Computed values

Calculations on FeAcN₃ (No. 12) with r2SCAN yield an energy of formation of -0.59 eV/atom.
Calculations on MnPSe₄ (No. 12) with r2SCAN+rVV10 yield an energy of formation of -0.35 eV/atom.